Simulation summary

| Formula | Symmetry | System | Theory | Remark | Result |
|---|---|---|---|---|---|
| added Cu atom in a-Y2O3 | - | net charge +1, Fermi energy at midgap, cell average over ground-state sites | DD-PBE0 on r2SCAN geometries | not checked against measurements; a learned potential made the glass; the glass settled further in some cells | solution energy (against a free Cu atom) -3.32 eV |
| Si44N62H26 model of a-SiN:H with 20% hydrogen content | - | one NH3 molecule, deepest energy well in a single cell, centered 2.23 Å from the closest atom of the undisturbed matrix, with a closest contact of 2.13 Å between N and H | r2SCAN+rVV10 | not checked against measurements; the glass is a bond-switching model; for the intact gas, which may also react with the glass | solution energy (from the free gas, negative if bound) -0.82 eV; zero-point correction to the solution energy 0.07 eV |
| added Al atom in a-Ta3N5 | - | net charge +3, Fermi energy at midgap, cell average over ground-state sites | DD-PBE0 on r2SCAN geometries | not checked against measurements; a learned potential made the glass | solution energy (against a free Al atom) -7.28 eV |
| H12Si108 model of a-Si:H with 10% H | - | one NO molecule, deepest energy well in a single cell, centered 2.53 Å from the closest atom of the undisturbed matrix, with a closest contact of 2.02 Å between N and Si | r2SCAN+rVV10 | not checked against measurements; a learned potential made the glass; the search can miss sites where the gas takes an electron or reacts; for the intact gas, which may also react with the glass; the gas is partly an ion, which semilocal DFT favours | solution energy (from the free gas, negative if bound) -0.24 eV; zero-point correction to the solution energy 0.03 eV |
| CTa | Fm-3m, No. 225 | Pt_C defect | RPBE on r2SCAN geometries | not checked against measurements | solution energy (against bulk Pt and diamond) 4.03 eV |
| Ir | Fm-3m, No. 225 | Cl_i defect, most favorable position, Cl 4-fold coordinated by Ir, with respect to Cl in gaseous Cl2 | r2SCAN+rVV10 on rescaled r2SCAN geometries | not checked against measurements; the small cell strains the interstitial, raising its energy | solution energy (without zero-point energy) 8.23 eV; solution energy (with zero-point energy from r2SCAN) 8.30 eV |
| CoSi2 | Fm-3m, No. 225 | Mg_Si defect | RPBE on r2SCAN geometries | not checked against measurements | solution energy (against bulk Mg and bulk Si) 1.36 eV |
| TiN | Fm-3m | interstitial O, most stable site, O next to 4 Ti and 4 N, O taken from H2O with release of H2 | r2SCAN+rVV10 on rescaled r2SCAN geometries | not checked against measurements | solution energy (without zero-point energy) 4.42 eV; solution energy (with zero-point energy from r2SCAN) 4.24 eV |
| added Sb atom in a-Al2O3 | - | net charge -1, Fermi energy at midgap, cell average over ground-state sites | r2SCAN+rVV10 on r2SCAN geometries | not checked against measurements; a learned potential made the glass | solution energy (against bulk Sb) 3.82 eV; solution energy (against a free Sb atom) 1.03 eV |
| CoSi | P213, No. 198 | V_Si–C complex, C coordination: 7 Co, incl. E_f(V_Si) vs. elemental Si, C source: CH4, H2 released | RPBE on rescaled r2SCAN geometries | not checked against measurements | solution energy (without zero-point energy) 5.24 eV; solution energy (with zero-point energy from r2SCAN) 4.66 eV |
| Al3Ti | I4/mmm, No. 139 | N_i defect, N incorporated from NH3 with loss of H2, at its preferred site coordinated to 4 Al and 2 Ti | r²SCAN | not checked against measurements | solution energy (without zero-point energy) 0.10 eV; solution energy (with zero-point energy) -0.34 eV |
| amorphous SiO2 with one OH group to six Si (modelled as Si36O75H6) | - | one triplet O2 molecule, at one cell's lowest site, centred 2.9 Å from the nearest atom of the undisturbed glass, closest contact O to H 2.89 Å | PBE0-D3(BJ) on r2SCAN+rVV10 geometries | not checked against measurements; the glass is a bond-switching model; the search can miss sites where the gas takes an electron or reacts | solution energy (from the free gas, negative if bound) -0.19 eV |
| MoSi2 | I4/mmm, No. 139 | Ge_Si defect | r²SCAN | not checked against measurements; may not be converged with the cell's size | solution energy (against bulk Ge and bulk Si) 0.71 eV |
| a-SiOₓ with x = 1.75 and one extra Zn atom | - | net charge +1, Fermi energy at midgap, cell average over ground-state sites | DD-PBE0 on r2SCAN geometries | not checked against measurements; the glass is a bond-switching model | solution energy (against a free Zn atom) 1.37 eV |
| AlCTi2 | P63/mmc, No. 194 | V_Ti–O complex, O adjacent to 3 Ti, after one lattice Al hops into the Ti vacancy, counting the cost of creating the vacancy, H2O as O source with H2 evolved, pure Ti as sink for the removed atom | PBEsol on rescaled r2SCAN geometries | not checked against measurements | solution energy (without zero-point energy) 2.63 eV; solution energy (with zero-point energy from r2SCAN) 2.41 eV |
| amorphous Ga2O3 network | - | one H2O molecule, deepest energy well in a single cell, centered 2.59 Å from the closest atom of the undisturbed matrix, with a closest contact of 1.43 Å between H and O | PBE0-D3(BJ) on r2SCAN+rVV10 geometries | not checked against measurements; a learned potential made the glass; bonds of the glass change; for the intact gas, which may also react with the glass | solution energy (from the free gas, negative if bound) -0.93 eV |
| Pt | Fm-3m | F trapped at a vacancy, F next to 12 Pt, including the vacancy's formation, F taken from F2 gas | r²SCAN | not checked against measurements; run without spin, though r2SCAN would give the crystal moments | solution energy (without zero-point energy) 0.27 eV; solution energy (with zero-point energy) 0.26 eV |
| extra Mg atom in ordinary-density amorphous SiO2 built by bond switching | - | net charge +2, Fermi energy at midgap, cell average over ground-state sites | r2SCAN+rVV10 on r2SCAN geometries | not checked against measurements; the glass is a bond-switching model | solution energy (against bulk Mg) -0.24 eV; solution energy (against a free Mg atom) -2.05 eV |
| IrO2 | P42/mnm, No. 136 | Al_O defect | PBEsol on r2SCAN geometries | not checked against measurements | solution energy (against bulk Al and O2) 2.55 eV |
| an extra Ir atom in amorphous HfO2 | - | charge +3, Fermi level at mid-gap, mean over cells' lowest sites | HSE06 on r2SCAN geometries | not checked against measurements; a learned potential made the glass; the glass settled further in some cells | solution energy (against a free Ir atom) -3.31 eV |
| Rh | Fm-3m, No. 225 | Cl_i defect, lowest-energy site, Cl coordinated by 6 Rh, Cl from HCl with H2 released | r2SCAN+rVV10 on rescaled r2SCAN geometries | not checked against measurements; the small cell strains the interstitial, raising its energy | solution energy (without zero-point energy) 6.22 eV; solution energy (with zero-point energy from r2SCAN) 6.24 eV |
| single Rh impurity atom in fluorosilicate glass (FSG) (SiOF) with 7% F | - | net charge +3, Fermi energy at midgap, cell average over ground-state sites | r2SCAN+rVV10 on r2SCAN geometries | not checked against measurements; the glass is a bond-switching model | solution energy (against bulk Rh) 11.13 eV; solution energy (against a free Rh atom) 5.34 eV |
| fluorosilicate glass (SiOF) with 7% F (modelled as Si36F8O68) | - | one N2 molecule, at one cell's lowest site, centred 3.04 Å from the nearest atom of the undisturbed glass, closest contact N to F 3.05 Å | r2SCAN on r2SCAN+rVV10 geometries | not checked against measurements; the glass is a bond-switching model | solution energy (from the free gas, negative if bound) -0.04 eV |
| AlRh | Pm-3m, No. 221 | Cl_i defect, Cl incorporated from HCl with loss of H2, at its preferred site coordinated to 2 Al and 4 Rh | r2SCAN+rVV10 on rescaled r2SCAN geometries | not checked against measurements; the small cell strains the interstitial, raising its energy | solution energy (without zero-point energy) 8.12 eV; solution energy (with zero-point energy from r2SCAN) 8.14 eV |
| amorphous HfO2 network | - | one Kr atom, deepest energy well in a single cell, centered 0.72 Å from the closest atom of the undisturbed matrix, with a closest contact of 2.62 Å between Kr and O | PBE0-D3(BJ) on r2SCAN+rVV10 geometries | not checked against measurements; a learned potential made the glass; bonds of the glass change | solution energy (from the free gas, negative if bound) 2.07 eV |
| amorphous SiO2 network | - | one Ar atom, deepest energy well in a single cell, centered 3.05 Å from the closest atom of the undisturbed matrix, with a closest contact of 3.10 Å between Ar and O | rev-vdW-DF2 on r2SCAN+rVV10 geometries | not checked against measurements; a learned potential made the glass | solution energy (from the free gas, negative if bound) -0.15 eV |
| Si2Ta | P6222, No. 180 | Li_Ta defect | PBEsol on r2SCAN geometries | not checked against measurements | solution energy (against bulk Li and bulk Ta) 2.13 eV |
| Ag | Fm-3m | H trapped at a vacancy, H next to 5 Ag, including the vacancy's formation, H taken from H2 gas | PBEsol on rescaled r2SCAN geometries | not checked against measurements | solution energy (without zero-point energy) 1.19 eV; solution energy (with zero-point energy from r2SCAN) 1.16 eV |
| a-SiOₓ with x = 1.5 and one extra Cu atom | - | q = 0, ensemble mean over amorphous models, lowest-energy site in each | HSE06 on r2SCAN geometries | not checked against measurements; the glass is a bond-switching model; the glass settled further in some cells | solution energy (against a free Cu atom) -0.65 eV |
| an extra Co atom in amorphous SiO2 | - | charge -1, Fermi level at mid-gap, mean over cells' lowest sites | r2SCAN+rVV10 on r2SCAN geometries | not checked against measurements; a learned potential made the glass | solution energy (against bulk Co) 4.88 eV; solution energy (against a free Co atom) -0.02 eV |
| amorphous porous organosilicate (SiCOH) with a 2:3 molar ratio of methyl groups to silicon (Si27C18O45H54 structural model) | - | one NH3 molecule, lowest-energy interstitial site of one cell, centre 2.71 Å from the nearest pristine host atom, shortest nonbonded contact H···H 2.30 Å | r2SCAN on r2SCAN+rVV10 geometries | not checked against measurements; the glass is a bond-switching model | solution energy (from the free gas, negative if bound) -0.26 eV |
| added Cu atom in a-CaMgSi2O6 | - | net charge +2, Fermi energy at midgap, cell average over ground-state sites | DD-PBE0 on r2SCAN geometries | not checked against measurements; a learned potential made the glass | solution energy (against a free Cu atom) -2.16 eV |